{"formula": "UNiSrSe3", "sg": "Cmcm", "xc": "hybrid DFT (HSE06)", "calculated E_gap [eV]": 0.97}
{"formula": "C12H32Se2Si4", "sg": "P-1", "xc": "hybrid DFT (HSE06)", "calculated E_gap [eV]": 4.52}
{"formula": "BiIrAs", "sg": "P21/c", "xc": "hybrid DFT (HSE06)", "calculated E_gap [eV]": 0.38}
{"formula": "V2CePbO8", "sg": "I-4m2", "xc": "hybrid DFT (HSE06)", "calculated E_gap [eV]": 1.70}
{"formula": "RbHoSe2O8", "sg": "P-3", "xc": "hybrid DFT (HSE06)", "remark": "4f levels left out", "calculated E_gap [eV]": 6.16}
{"formula": "Cd2Rb2TeO6", "sg": "C2/m", "xc": "hybrid DFT (HSE06)", "calculated E_gap [eV]": 3.31}
{"formula": "V4CrFeO12", "sg": "C2", "xc": "hybrid DFT (HSE06)", "calculated E_gap [eV]": 2.41}
{"formula": "RhNi7Fe4", "sg": "P-1", "xc": "DFT (r2SCAN)", "calculated E_gap [eV]": 0.00}
{"formula": "FeBiIO6", "sg": "P-31c", "xc": "hybrid DFT (HSE06)", "calculated E_gap [eV]": 1.21}
{"formula": "CuAlW2O8", "sg": "P2/c", "xc": "hybrid DFT (HSE06)", "calculated E_gap [eV]": 1.69}
{"formula": "SnGe4O9", "sg": "C2", "xc": "GW (G0W0 from r²SCAN)", "calculated E_gap [eV]": 5.72}
{"formula": "Ni4Fe2Y3", "sg": "C2/m", "xc": "DFT (r2SCAN)", "calculated E_gap [eV]": 0.00}
{"formula": "AgAs3O8", "sg": "C2/m", "xc": "hybrid DFT (HSE06)", "calculated E_gap [eV]": 2.31}
{"formula": "Cs2Se5", "sg": "P212121", "xc": "hybrid DFT (HSE06)", "calculated E_gap [eV]": 1.72}
{"formula": "AcNaCl4", "sg": "I41/amd", "xc": "r²SCAN+rVV10", "calculated E_gap [eV]": 4.99}
{"formula": "NiCo4VS8", "sg": "R3m", "xc": "hybrid DFT (HSE06)", "calculated E_gap [eV]": 0.53}